Calculated properties

Formula	Case	Functional	Remark	Result
amorphous HfO2 with 6.7 OH per nm²	reaction O-H* + LaCp3 → O-La(C5H5)2* + CpH (LaCp3 = tris(cyclopentadienyl)lanthanum) at a full inhibitor layer of aniline (bound by aniline + OH* → C6H6N* + H2O; 4.2 per nm²), 1.19 nm² cell	r²SCAN+rVV10	not checked against measurements; a surface atom is drawn up, over an unknown barrier; an unconfirmed saddle; one patch of a glass that a learned potential made	energy of the transition state with respect to the separated reactants 1.99 eV; activation energy from the adsorbed state 2.94 eV; inhibitor-induced shift in transition-state energy (inhibited minus uninhibited surface, each at its best site) 3.12 eV
Si(100)-(2×1) surface with one NH2 and one H per dimer and all NH2 groups aligned on one side of the row	reaction [C4H9S]* + HfCl4 → Cl* + [C4H9S]HfCl3 at a full inhibitor layer of butanethiol (bound by BuSH + NH2* → C4H9S* + NH3; 3.4 per nm²), simulation cell cross-section 1.18 nm²	HSE06-D3(BJ)//r²SCAN+rVV10	not checked against measurements; an unconfirmed saddle	energy of the transition state with respect to the separated reactants 0.32 eV; activation energy from the adsorbed state 1.40 eV
clean W(110)	reaction Hf(MeCp)2Me2 → Hf(MeCp)Me2* + MeCp* (Hf(MeCp)2Me2 = dimethylbis(methylcyclopentadienyl)hafnium) at a full inhibitor layer of acetylacetone (enol) (bound by Hacac → C5H7O2* + ½ H2; 2.7 per nm²), simulation cell cross-section 1.48 nm²	rev-vdW-DF2//r²SCAN+rVV10	not checked against measurements; from a constrained structure, not a true saddle; the inhibitors move aside, over an unknown barrier	energy of the transition state with respect to the separated reactants 6.96 eV; activation energy from the adsorbed state 7.55 eV
clean Cu(111)	reaction Rh(acac)3 → Rh(acac)2* + acac* (Rh(acac)3 = tris(acetylacetonato)rhodium), simulation cell cross-section 1.48 nm²	RPBE//r²SCAN+rVV10	r2SCAN+rVV10 missed its lab check on barriers	energy of the transition state with respect to the separated reactants 3.52 eV